Simulation summary

crystal, symmetry, case, theory, mean outward NN displacement Δr around the defect [angstrom], maximum atomic displacement in the host lattice [angstrom]
ordered Mg0.5Zn0.5O, C2/m, "neutral zinc monovacancy, 48-site supercell", DFT-PBEsol, 0.135, 0.163
Hg2Cd4S3Se3, P3m1, "neutral selenium-on-sulfur antisite (next to 1 Cd and 3 Hg), 36-site supercell", DFT-r2SCAN, 0.085, 0.100
GaAlAsSb, R3m, "neutral Al-on-Ga antisite, 28-atom cell", DFT-PBEsol, -0.004, 0.013
FeSi-type osmium monosilicide, P213, "neutral osmium monovacancy, 32-site supercell", DFT-PBEsol, -0.183, 0.198
ordered Ge0.4Si0.6, C2/m, "neutral germanium monovacancy (next to 3 Ge and 1 Si), 30-site supercell", DFT-PBEsol, -0.366, 0.434
HfZrTi4N6, P-1, "neutral Ti vacancy (site 1 of 2), 24-atom cell", DFT-r2SCAN, 0.090, 0.103
ordered Hf0.75Zr0.25Se1.25Te0.75, Pm, "neutral zirconium-on-hafnium antisite (site 3 of 3), 24-site supercell", PBE+D3(BJ), 0.019, 0.029
In6PAs5, P3m1, "neutral phosphorus-on-arsenic antisite (site 2 of 5), 36-site supercell", DFT-PBE, -0.068, 0.071
Hg3Cd2MgS6, Cm, "neutral mercury monovacancy (site 1 of 2), 36-site supercell", DFT-r2SCAN, -0.137, 0.193
Al2GaLi3O6, C2/m, "neutral lithium-on-aluminum antisite, 36-site supercell", DFT-PBEsol, 0.114, 0.145
SnBi2CoO6, R3, "neutral bismuth monovacancy (site 2 of 2), 30-site supercell", DFT-PBEsol, 0.246, 0.746
MoSSe, P-6m2, "neutral molybdenum monovacancy (next to 6 Se), +0.8% biaxial strain in the (0001) plane, 24-atom supercell", PBE+D3(BJ), -0.084, 0.085